Q: What does PET-OMat-S (machine-learned potential) give for CuNiSn4 (space group R-3m)?
A: The volume is 21.8 Å³/atom.